First-principles data

amorphous indium gallium zinc oxide with an atomic ratio of In:Ga:Zn = 1:3:2, O atom (bonded to 1 In, 1 Ga and 1 Zn; 2.86 Å from the defect) at interstitial H (charge +1; as a hydroxyl; nearest metals Zn at 2.4 Å, Zn at 2.5 Å, In at 2.6 Å, Ga at 2.6 Å and In at 2.7 Å)
functional: LAK on r2SCAN geometries
remark: such values missed their lab check; a learned potential made the glass
¹⁷O QCC (C_Q): 5.00 MHz

amorphous InGaZnO4, O atom (bonded to 3 In and 1 Zn; 3.25 Å from the defect) at an O vacancy (charge +2; the missing O was bonded to 2 In, 1 Ga and 1 Zn; nearest metals Ga at 2.1 Å, In at 2.4 Å, Zn at 2.6 Å, In at 2.8 Å and Zn at 3.2 Å)
functional: HSE06 on r2SCAN geometries
remark: such values missed their lab check; a learned potential made the glass; includes a lasting rearrangement of the glass
¹⁷O QCC (C_Q): -3.01 MHz

amorphous In-Ga oxide (In:Ga = 1:1), O atom (bonded to 2 In and 2 Ga at 1.86 to 2.31 Å), defect-free, quenched sample 2
functional: r2SCAN with semicore states
remark: such values missed their lab check; a learned potential made the glass
¹⁷O QCC (C_Q): 2.67 MHz

amorphous In-Zn oxide (In:Zn = 1:2), O atom (bonded to 3 In and 1 Zn at 2.02 to 2.20 Å), defect-free, quenched sample 2
functional: LAK on r2SCAN geometries
remark: such values missed their lab check; a learned potential made the glass
¹⁷O QCC (C_Q): -1.99 MHz

amorphous indium gallium zinc oxide with an atomic ratio of In:Ga:Zn = 5:1:6, O atom (neighbours Zn at 1.88 Å (which has 4 O), Zn at 1.92 Å (4 O), In at 2.11 Å (6 O); 3.79 Å from the defect) at an O vacancy holding one H (charge -1; as H on metal; the missing O was bonded to 2 In and 2 Zn; nearest metals Zn at 1.9 Å, In at 2.1 Å, In at 2.1 Å, Zn at 2.5 Å and In at 3.2 Å)
functional: HSE06 on r2SCAN geometries
remark: such values missed their lab check; a learned potential made the glass; it may ionize in a larger cell; metals trap two of the electrons, and in HSE06 such forms are almost never as stable as charge +1
¹⁷O QCC (C_Q): 4.12 MHz
EFG tensor asymmetry: 0.12

amorphous indium gallium zinc oxide with an atomic ratio of In:Ga:Zn = 2:1:1, O atom (bonded to 1 In, 1 Ga and 2 Zn at 1.88 to 2.27 Å), quenched structure 5, no defects
functional: LAK on r2SCAN geometries
remark: such values missed their lab check; a learned potential made the glass
¹⁷O QCC (C_Q): 1.73 MHz

amorphous indium gallium zinc oxide with an atomic ratio of In:Ga:Zn = 2:1:2, O atom (bonded to 2 Ga and 2 Zn; to 1 Ga and 2 Zn without the defect; 3.93 Å from the defect) at interstitial H (charge +1; as a hydroxyl; nearest metals Ga at 2.3 Å, Ga at 2.3 Å, Zn at 2.7 Å, In at 2.8 Å and Zn at 3.0 Å)
functional: r²SCAN
remark: such values missed their lab check; a learned potential made the glass
¹⁷O QCC (C_Q): 3.71 MHz
EFG tensor asymmetry: 0.75

amorphous indium gallium zinc oxide with an atomic ratio of In:Ga:Zn = 1:3:6, O atom (bonded to 1 In and 2 Zn; to 2 In and 2 Zn without the defect; 3.92 Å from the defect) at interstitial H (charge -1; as a hydroxyl; nearest metals Zn at 2.4 Å, Zn at 2.7 Å, In at 2.7 Å, In at 2.7 Å and In at 2.8 Å)
functional: r²SCAN
remark: such values missed their lab check; a learned potential made the glass; metals trap two of the electrons, and in HSE06 such forms are almost never as stable as charge +1; includes a lasting rearrangement of the glass
¹⁷O QCC (C_Q): 4.29 MHz
EFG tensor asymmetry: 0.58

amorphous indium gallium zinc oxide with an atomic ratio of In:Ga:Zn = 3:1:2, O atom (bonded to 2 In and 2 Zn at 1.98 to 2.26 Å), quenched structure 6, no defects
functional: LAK on r2SCAN geometries
remark: such values missed their lab check; a learned potential made the glass
¹⁷O QCC (C_Q): -1.65 MHz

amorphous In-Ga-Zn oxide (In:Ga:Zn = 2:2:1), O atom (bonded to 1 In, 1 Ga and 1 Zn at 1.83 to 2.11 Å), defect-free, quenched sample 8
functional: LAK on r2SCAN geometries
remark: such values missed their lab check; a learned potential made the glass
¹⁷O QCC (C_Q): 3.05 MHz

amorphous indium gallium zinc oxide with an atomic ratio of In:Ga:Zn = 4:2:3, O atom (bonded to 1 In and 2 Ga; 3.59 Å from the defect) at an O vacancy (charge 0; the missing O was bonded to 3 In; nearest metals In at 1.6 Å, In at 2.0 Å, In at 2.2 Å, Ga at 3.0 Å and Zn at 3.2 Å)
functional: r²SCAN
remark: such values missed their lab check; a learned potential made the glass
¹⁷O QCC (C_Q): 5.23 MHz
EFG tensor asymmetry: 0.26

amorphous In-Ga-Zn oxide (In:Ga:Zn = 1:1:4), O atom (bonded to 1 Ga and 2 Zn; 2.89 Å from the defect) at interstitial H (charge +1; as a hydroxyl; nearest metals Ga at 2.5 Å, Zn at 2.5 Å, Zn at 2.6 Å, Zn at 2.7 Å and In at 2.8 Å)
functional: HSE06 on r2SCAN geometries
remark: such values missed their lab check; a learned potential made the glass
¹⁷O QCC (C_Q): 4.17 MHz